Zn3BeTe4 [P-43m] (temperature: 300, grain: 20) was studied in GGA-PBEsol, where its κL in the highest-conductivity direction (BTE, PBEsol, 300 K) equals 16.45 W/m·K, its average κL at room temperature without isotope scattering (PBEsol, phonon BTE) equals 17.21 W/m·K, its τ_4ph⁻¹/τ_tot⁻¹ of heat-carrying modes (300 K, BTE, PBEsol) equals 16.8 %, its Λ50 (PBEsol phonon BTE, 300 K) equals 357.3 nm, its lattice thermal conductivity along the a axis at room temperature from the Boltzmann transport equation with the PBEsol functional equals 16.45 W/m·K and its κph,b (300 K, PBEsol BTE) equals 16.45 W/m·K. Ba3RhZn2 [Pnma] was studied in r²SCAN, where its shear modulus G equals 8 GPa and its Young modulus equals 20 GPa. Within PBE0, K2Cd2Ge2O7 [C2221] is found to have a calculated Eg (direct) of 4.71 eV, a calculated energy gap including spin-orbit interaction of 4.61 eV, a ρ of 4.29 g/cc and a decomposition energy (negative if stable) of 0 meV per atom. a (1 0 1)-oriented LiZn2AlSe4 surface [I-42m] was studied in r²SCAN, where its surface energy per unit area equals 0.51 J/m². Within AMSET without the carriers' screening of phonons (r2SCAN's bands fitted to HSE06's, with spin-orbit coupling), In2Te2S [R3m] (temperature: 600, bands: hse06, carriers: holes, doping: 19) is found to have an AMSET thermopower at 600 K for 10¹⁹ cm⁻³ hole doping of 317 uV/K, a maximum p-type power factor at 600 K from AMSET of 4.0 μW/(cm K²), a peak thermoelectric power factor (PF) for holes along the most favorable axis calculated with AMSET at 600 K of 6.0 μW/(cm K²), a p-type power factor anisotropy at 600 K (AMSET, best-axis peak over worst-axis value at the same doping) of 89.7 and a ZT_max (p-type, T = 600 K, κph assumed) of 0.22. Within r²SCAN, the (101) surface of Zr5Al3 [I4/mcm] is found to have a surface energy per unit area of 1.79 J/m². CuMnVO4 [Cmcm] (start: r²SCAN) was studied in spin-polarised G₀W₀@r2SCAN (with r2SCAN+U's spin-orbit coupling added), where its spin–orbit-corrected G₀W₀(r²SCAN) bandgap equals 1.90 eV, its splitting between majority- and minority-spin CBMs in r²SCAN-based G0W0 with spin-orbit interaction equals 0.00 eV and its energy of the lowest unoccupied d level above the conduction band minimum (G0W0 on r2SCAN, with SOC) equals 0.00 eV. Y4PdZn [F-43m] was studied in r²SCAN, where its compression modulus equals 58 GPa. Ir4Cu [R-3m] was studied in r²SCAN, where its electrical resistivity due to phonon scattering at room temperature in the direction of highest conductivity, calculated with r²SCAN equals 7.22 μΩ·cm, its r2SCAN electrical resistivity anisotropy ratio (max/min) equals 1.28, its Ziman resistivity ρe-ph at T = 77 K (r²SCAN) equals 1.17 μΩ·cm, its temperature coefficient of the phonon-limited resistivity at room temperature in r2SCAN equals 0.361 % per K, its Drude relaxation time at room temperature (r2SCAN) equals 10.3 fs and its Drude plasma frequency calculated with r2SCAN equals 7.79 eV. Within r²SCAN, a (1 2 1)-oriented ordered HgGe0.5Si0.5P2 surface [I-4] is found to have a surface energy per unit area of 0.71 J/m². Ti3SnO [Pm-3m] was studied in r2SCAN+rVV10, where its magnetization M equals 0.65 Bohr magnetons per atom. Within Boltzmann equation in r2SCAN, Cd2UO5 [C2/c] is found to have a wave-like tunneling fraction of the lattice thermal conductivity at room temperature from the Boltzmann transport equation with r2SCAN of 28.41 %, a max-to-min anisotropy ratio of the phonon thermal conductivity at room temperature from r²SCAN BTE calculations of 1.53, a lowest directional κL at room temperature (r2SCAN) of 1.12 W/m·K, a r2SCAN BTE mode-averaged phonon linewidth normalized by frequency at room temperature of 5.39 % and a direction-averaged lattice contribution to the thermal conductivity at room temperature from Boltzmann transport theory at the r2SCAN level of 1.41 W/m·K. Hf2AlGe3 [Amm2] was studied in derived from Eliashberg theory (on r2SCAN's linear response, with PBEsol's spin-orbit correction), where its depairing current density Jd of the defect-free crystal equals 0.00 MA/cm². Y3In4 [R-3] was studied in r²SCAN, where its shear modulus G equals 21 GPa and its Young modulus equals 56 GPa. Within isotropic Eliashberg theory in r2SCAN, KSc3Se4 [P63/mmc] is found to have a superconducting Tc within the isotropic approximation to Eliashberg theory of 2.5 K. Within r²SCAN, the (001) surface of brookite TiO2 [Pbca] is found to have a surface energy per unit area of 1.05 J/m². In the lab, TiO2 (brookite, Pbca) shows a mean surface energy of 1 J/m² (calorimetry). ZnBe3Se4 [R3m] was studied in r²SCAN, where its E_f equals -0.88 eV per atom. Within HSE06, SrTi(BO3)2 [R-3] is found to have a calculated Eg (direct) of 5.01 eV, a calculated energy gap including spin-orbit interaction of 4.88 eV, a ρ of 3.73 g/cc and a decomposition energy (negative if stable) of 6 meV per atom. Y4Ni3Al16 [P4/mmm] was studied in r2SCAN, for the best-conducting or the mean polarisation (remark: above a zero of ε1 at 0.59 eV that is too damped to count), where its energy of the lowest-lying plasmon mode for the most conducting or the mean polarization equals 15.46 eV. Hf3B4 [Immm] was studied in r2SCAN, for the best-conducting or the mean polarisation (remark: above a zero of ε1 at 1.56 eV that is too damped to count), where its energy of the lowest-lying plasmon mode for the most conducting or the mean polarization equals 21.63 eV. Sn3Te4 [Pm-3m] was studied in r2SCAN+rVV10, where its ρ equals 6.31 g/cc, its decomposition energy (negative if stable) equals 154 meV per atom, its cohesive energy equals 3.01 eV per atom and its DOS(EF) equals 0.97 per eV per atom. Zr3AuS [Cmcm] was studied in r2SCAN+rVV10, where its magnetization M equals 0.00 Bohr magnetons per atom. SrHgSn [P63mc] was studied in r2SCAN+rVV10, where its shear modulus G equals 28 GPa and its Young modulus equals 70 GPa. ordered Hf0.75Ti0.25C [R-3m] was studied in r²SCAN, where its mean interband contribution to Im ε between 800 and 2500 nm equals 24.9, its spectrally averaged (700–1350 nm) volume-normalised absorption of a small nanosphere in water equals 6.6 μm² per μm³ and its spectrally averaged (400–700 nm) volume-normalised absorption of a small nanosphere in water equals 15.0 μm² per μm³.